{"compound": "LaCsSeTe", "space_group": "R3m", "method": "r2SCAN meta-GGA", "theoretical Eg^dir [eV]": 2.490}
{"compound": "Pb2CdSnS4", "space_group": "P4/mmm", "method": "DFT (PBEsol)", "volume [Å³ per atom]": 23.9}
{"compound": "FeCu3C6N6", "space_group": "P-31m", "system": "-1.5% (11-20) biaxial strain", "method": "DFT (PBEsol)", "remark": "doubtful", "a [angstrom]": 6.560, "c [angstrom]": 6.832}
{"compound": "BaTa4O6", "space_group": "P4/mmm", "method": "DFT-LDA", "N(E) within ~0.4 eV of EF [states/eV per atom]": 0.213}